| formula | space group | case | method | result |
|---|---|---|---|---|
| Co7Rh | P-6m2 | - | PBEsol+DMFT | largest lasting moment of a d shell in the paramagnet 0.833 μB; largest instantaneous moment of a d shell 1.641 μB; mass enhancement of the quasiparticles 2.135 |
| AgFePt2 | P4/mmm | at the lattice parameters of FePt2Zn | PBEsol+DMFT | largest lasting moment of a d shell in the paramagnet 2.569 μB; largest instantaneous moment of a d shell 2.808 μB |
| D022 Pt3V | - | biaxially strained by +1.5% in the (100) plane, cell otherwise fixed | PBEsol+DMFT | largest lasting moment of a d shell in the paramagnet 0.728 μB; largest instantaneous moment of a d shell 2.010 μB; mass enhancement of the quasiparticles 1.455 |
| Co2Pt | Fd-3m | - | PBEsol+DMFT | largest lasting moment of a d shell in the paramagnet 1.102 μB; largest instantaneous moment of a d shell 1.700 μB; mass enhancement of the quasiparticles 2.651 |